Simulation summary

We ran vdW-DF3-opt1 on the neutral point defect Hᵢ in Hf₆FeNi [C2/m] (32-atom supercell) and found that its mean density of states in a window of roughly ±0.4 eV centred on EF is 1.020 states/eV per atom. When Cu₄GaGe [Imma] is calculated with optB86b-vdW, the mean density of states in a window of roughly ±0.4 eV centred on EF is 0.228 states/eV per atom. We ran vdW-DF-C09 on Zr₂CS MAX phase (remark: doubtful: the average over energy may be far from the value at the Fermi level itself, and can even change the other way) and found that its mean density of states in a window of roughly ±0.4 eV centred on EF is 0.236 states/eV per atom. We ran PBEsol on the point defect Ge_{Ga} in MgLaPd₂Ga [I-4m2] (1 of 5 replaced) and found that its mean density of states in a window of roughly ±0.4 eV centred on EF is 0.599 states/eV per atom. When the neutral point defect v_{Hf} in HfIrGe [P6₃mc] (36-atom supercell) is calculated with r²SCAN, the mean density of states in a window of roughly ±0.4 eV centred on EF is 0.554 states/eV per atom. When VMo₂NbSe₈ [P-6m2] is calculated with HSE06+D3(BJ) (remark: doubtful: the cells may be in different spin or electronic states, so their differences needn't come from the stated change), the mean density of states in a window of roughly ±0.4 eV centred on EF is 0.192 states/eV per atom and the spin polarisation in the vicinity of the Fermi level is 4.84 %. When the point defect Fe_{Ru} (site 3 of 3) in Ru₅NiAl₆ [P4/mmm] (1 of 20 replaced) is calculated with r2SCAN+rVV10, the mean density of states in a window of roughly ±0.4 eV centred on EF is 0.569 states/eV per atom, the spin polarisation in the vicinity of the Fermi level is -4.50 % and the largest local spin magnetic moment μ_spin is 2.751 μB. When a freestanding sheet of ZrTiSe₂Te₂ is calculated with HISS, the mean density of states in a window of roughly ±0.4 eV centred on EF is 0.155 states/eV per atom. When Pt₃Ni₄Ge₄ [P3m1] is calculated with MS-PBEl, the mean density of states in a window of roughly ±0.4 eV centred on EF is 0.453 states/eV per atom. We ran r²SCAN on MnFe₃Ni₈ [Fmmm] and found that its mean density of states in a window of roughly ±0.4 eV centred on EF is 0.660 states/eV per atom, its spin polarisation in the vicinity of the Fermi level is -56.80 % and its largest local spin magnetic moment μ_spin is 3.623 μB. We ran AM05 on Sc₃PdAg₂ [P4/mmm] and found that its mean density of states in a window of roughly ±0.4 eV centred on EF is 0.933 states/eV per atom. When the neutral point defect Mn_{Nb} in Nb₆MnRh [Pm-3] (32-atom supercell) is calculated with r²SCAN (remark: doubtful: the cells may be in different spin or electronic states, so their differences needn't come from the stated change), the mean density of states in a window of roughly ±0.4 eV centred on EF is 0.949 states/eV per atom, the spin polarisation in the vicinity of the Fermi level is -11.95 %, the total magnetic moment per cell is 11.8 μB and the largest local spin magnetic moment μ_spin is 3.329 μB. When RuCo₃CuAl₃ [P4mm] is calculated with r2SCAN+rVV10, the mean density of states in a window of roughly ±0.4 eV centred on EF is 0.560 states/eV per atom, the spin polarisation in the vicinity of the Fermi level is -38.64 % and the largest local spin magnetic moment μ_spin is 2.006 μB. We ran vdW-DF2 on a neutral In vacancy in Sc5In2Al [I4/mmm] (32-atom cell) and found that its mean density of states in a window of roughly ±0.4 eV centred on EF is 1.292 states/eV per atom. We ran TM on the point defect B_{O} in anti-ThCr2Si2-type La₂BiO₂ (25% B doping) and found that its mean density of states in a window of roughly ±0.4 eV centred on EF is 0.318 states/eV per atom. We ran optB88-vdW on ordered Sr₀.₅Ca₀.₅Ga₂ [F-43m] (remark: doubtful) and found that its mean density of states in a window of roughly ±0.4 eV centred on EF is 0.551 states/eV per atom.